First-principles data

Task: estimate the r2SCAN result for Zn substituting for Pd (ZnPd) in Y2PdGa (space group No. 11) (1 in every 8 substituted).
Answer: substitution energy 1.1 eV

Q: What does HISS give for a (010)-oriented slab of Zr2PtGe (slab thickness of about 8 Å, indexed in the ordered cell, Pt atoms nearest the surface replaced with Au)?
A: The work function is 3.8 eV.

Task: estimate the PBEsol result for KHS (space group No. 26).
Answer: volume per atom 31 Å³/atom

Task: estimate the PBEsol result for Ag substituting for Cu (AgCu) in Mg3Y2Cu (space group No. 166) (1 in every 4 substituted).
Answer: average DOS within approximately ±0.4 eV of the Fermi level 0.963 states/eV per atom

Task: estimate the PBEsol result for Mg3TiNi4 (space group No. 123).
Answer: average DOS within approximately ±0.2 eV of the Fermi level 0.663 states/eV per atom, VRH shear modulus G 46.89 GPa, E_VRH 122.5 GPa, C11 148.5 GPa, C12 94.59 GPa and C13 86.00 GPa

Q: What does r2SCAN give for CdSn5TeS5 (space group No. 8)?
A: The avg. distance from Te to its 6 NNs is 3.113 Å and the avg. distance from S to its 6 NNs is 2.985 Å.

Q: What does LDA give for Nb8Fe(010) surface (space group No. 69) (t_film = 9.7 Å)?
A: The average DOS within approximately ±0.2 eV of the Fermi level is 1.080 states/eV per atom.

Task: estimate the vdW-DF3-opt1 result for neutral C in an interstitial position (C_i) in BaInGe (space group No. 156) (27-atom cell, μi = μi(pure element)) (remark: doubtful: it includes the strain energy of another functional's geometry).
Answer: formation energy 2.7 eV

Q: What does r²SCAN+SOC give for YCu4P2(001) surface (space group No. 136) (t_film = 7.5 Å)?
A: The work function is 3.8 eV.

Task: estimate the HSE06 result for Cu7Al3(110) surface (space group No. 12) (t_film = 7.1 Å).
Answer: computed Eg 0.0 eV

Q: What does r²SCAN+SOC give for Ir2AuZn3(110) surface (space group No. 123) (t_film = 6.5 Å)?
A: The work function is 5.0 eV.

Q: What does PBEsol give for a neutral Ga-on-Zn antisite in YZnGa2 (space group P4/mmm) (32-atom cell)?
A: The average DOS within approximately ±0.4 eV of the Fermi level is 0.334 states/eV per atom.

Q: What does r2SCAN give for TiAl3-type VPd3(100) surface (t_film = 7.6 Å) (remark: not the ground state)?
A: The computed Eg is 0.0 eV.

Task: estimate the r2SCAN result for a sheet of Hf3TiSe8.
Answer: a 3.729 Å, lattice parameter b 12.90 Å and separation of the outermost nuclei along the surface normal 3.156 Å

Q: What does r2SCAN give for MnBiO4 (space group No. 65)?
A: The a is 6.616 Å, the lattice parameter b is 6.645 Å, the cell parameter along the c axis is 3.265 Å, the crystal density is 7.587 g/cc, the average nearest-neighbor distance is 1.975 Å and the minimum atomic pair distance r_min is 1.893 Å.

Task: estimate the PET-OMat-S (machine-learned potential) result for a neutral Sb-on-Cu antisite (SbCu) (site 1 of 3) in Ba2Cu4GeSb3 (space group No. 115) (30-atom cell, μi = μi(pure element)).
Answer: formation energy 1.4 eV

Task: estimate the rVV10 result for N substituting for S (site 1 of 3) in HfSnS3Se (space group P-1) (1 in 12).
Answer: total spin moment ms of the cell 0.961 Bohr magnetons and largest local spin magnetic moment μ_spin 0.611 Bohr magnetons

Task: estimate the rev-vdW-DF2 result for a neutral missing Te atom (VTe) (site 3 of 4) in Cd4Hg3Se3Te4 (space group No. 8) (42-atom cell, μi = μi(pure element)) (remark: doubtful: it includes the strain energy of another functional's geometry).
Answer: formation energy 0.9 eV

Task: estimate the r²SCAN+rVV10 result for SrMg2CrN4(010) surface (space group No. 31) (t_film = 11.2 Å).
Answer: computed minimum direct energy gap 1.660 eV

Task: estimate the r2SCAN result for LaPt2Ge(100) surface (space group No. 62) (t_film = 11.4 Å).
Answer: work function 4.6 eV

Q: What does HSE06 give for NiZnAs (space group No. 129)?
A: The average DOS within approximately ±0.2 eV of the Fermi level is 0.300 states/eV per atom.

Q: What does r2SCAN give for Zr2W2C3 (space group No. 166)?
A: The average DOS within approximately ±0.4 eV of the Fermi level is 0.299 states/eV per atom.

Q: What does GAM give for neutral B in an interstitial position (B_i) in K2TiRuO6 (space group No. 225) (40-atom cell, μi = μi(pure element)) (remark: doubtful: it includes the strain energy of another functional's geometry)?
A: The formation energy is -2.5 eV.

Task: estimate the PBEsol result for Y5Sc4Rh4 (space group I4/m) (remark: without LO-TO splitting).
Answer: highest phonon wavenumber at q = 0 (without LO–TO splitting) 250 cm⁻¹

Q: What does v2-sregTM give for Sc2Zr2Ag(110) surface (space group No. 139) (t_film = 6.7 Å)?
A: The work function is 3.5 eV.

Task: estimate the HISS result for Li substituting for Sn in Ni3Sn (space group P63/mmc) (1 in 6).
Answer: average DOS within approximately ±0.4 eV of the Fermi level 0.455 states/eV per atom

Q: What does r²SCAN+rVV10 give for a sheet of Hf2S3Se (space group Pm) (1 layer)?
A: The orientationally averaged effective hole mass (harmonic average) is 0.244 m_0.

Task: estimate the HSE06 result for Au substituting for Ru (AuRu) (next to 6 Ru and 8 Ti) in ScTi2Ru3 (space group No. 123) (1 in every 12 substituted) (remark: doubtful).
Answer: substitution energy 1.0 eV

Task: estimate the PBEsol result for BaSr2Pd(001) surface (space group No. 63) (t_film = 15.5 Å).
Answer: work function 2.5 eV

Task: estimate the r2SCAN result for a neutral Mo-on-Ni antisite (MoNi) in double perovskite Ba2MoNiO6 (space group No. 225) (40-atom cell, μi = μi(pure element)) (remark: not the ground state).
Answer: formation energy -1.1 eV

Task: estimate the SOGGA result for Ta substituting for Ni in BaNiO3 (space group P63mc) (1 in 6) (remark: doubtful: it includes the strain energy of another functional's geometry).
Answer: substitution energy -6.0 eV

Task: estimate the PET-OMat-S+D3(BJ) (machine-learned potential) result for InGa4PAs4 (space group R3m) (remark: without LO-TO splitting).
Answer: highest phonon wavenumber at q = 0 (without LO–TO splitting) 353 cm⁻¹